First-principles data

Formula  Symmetry  System  Method  Remark  Result  observed
Nb3Mo3PbGe  R3  -  r²SCAN  -  lattice constant a 7.268 Å; lattice constant c 8.923 Å; density 10.33 g/cm³; mean distance to the nearest neighbour 2.591 Å; shortest distance from Ge to its first shell of neighbours 2.850 Å; longest distance from Ge to its first shell of neighbours 2.864 Å  -
C8H9NSe  P-1  at a pressure of 1.5 GPa  r2SCAN+D3(BJ)  doubtful: two programs disagree under rVV10  lattice constant a 6.085 Å  -
GaIn7Sb8  P-4m2  uniaxial [110] strain of -1.6%  r²SCAN  -  lattice constant a 4.580 Å; lattice constant c 26.16 Å; density 5.590 g/cm³; mean distance to the nearest neighbour 2.807 Å; shortest distance from Ga to its first shell of neighbours 2.713 Å; longest distance from Ga to its first shell of neighbours 2.713 Å  -
Ga4PbSr2Zn3  P-4m2  uniaxial [110] strain of +1.6%  r²SCAN  -  lattice constant a 4.470 Å; lattice constant c 11.04 Å; density 6.455 g/cm³; mean distance to the nearest neighbour 2.750 Å; shortest distance from Sr to its first shell of neighbours 3.364 Å; longest distance from Sr to its first shell of neighbours 3.971 Å  -
Hf2S5TaTe  P3m1  -  r2SCAN+rVV10  -  lattice constant a 3.581 Å; lattice constant c 18.25 Å; density 6.768 g/cm³; mean distance to the nearest neighbour 2.553 Å  -
high-temperature trivanadium pentoxide  C2/c  at a pressure of 2.5 GPa  r²SCAN  -  lattice constant a 10.01 Å; lattice constant b 4.962 Å; lattice constant c 6.988 Å; density 4.811 g/cm³; mean distance to the nearest neighbour 1.897 Å; shortest distance from V to its first shell of neighbours 1.821 Å  V3O5 (Magnéli phase, P2/c) at ambient pressure: density 4.76 g/cm³
Ag4AuCuNb2Te8  I-4m2  at a pressure of 1.5 GPa  HSE06  -  lattice constant a 8.946 Å; lattice constant c 12.15 Å; density 6.486 g/cm³; mean distance to the nearest neighbour 2.657 Å; shortest distance from Cu to its first shell of neighbours 2.565 Å; longest distance from Cu to its first shell of neighbours 2.565 Å  -
Pd6Se  R-3m  -  r²SCAN  -  lattice constant a 4.433 Å; lattice constant c 18.98 Å; density 11.06 g/cm³; mean distance to the nearest neighbour 2.631 Å; shortest distance from Pd to its first shell of neighbours 2.554 Å; longest distance from Pd to its first shell of neighbours 3.180 Å  -
AlAs2In5P4  P3m1  (11-20) in-plane biaxial strain of +2%  HSE06  -  lattice constant a 4.219 Å; lattice constant c 20.87 Å; density 4.592 g/cm³; mean distance to the nearest neighbour 2.544 Å; shortest distance from In to its first shell of neighbours 2.567 Å; longest distance from In to its first shell of neighbours 2.670 Å  -
AlAsGa2N2  Imm2  -  r²SCAN  -  lattice constant a 3.440 Å; lattice constant b 3.479 Å; lattice constant c 14.42 Å; density 5.182 g/cm³; mean distance to the nearest neighbour 2.046 Å  -
AuInPd4  C2/m  (001) in-plane biaxial strain of -0.8%  r²SCAN  -  lattice constant a 8.859 Å; lattice constant b 3.918 Å; lattice constant c 5.819 Å; density 12.73 g/cm³; mean distance to the nearest neighbour 2.796 Å; shortest distance from In to its first shell of neighbours 2.791 Å  -
Ni4AgSe8  F-43m  +2.4% uniaxial strain along [111]  r²SCAN  -  lattice constant a 10.20 Å; density 6.098 g/cm³; mean distance to the nearest neighbour 2.406 Å; shortest distance from Ag to its first shell of neighbours 2.500 Å; longest distance from Ag to its first shell of neighbours 2.514 Å; mean transverse strain -0.799 %  -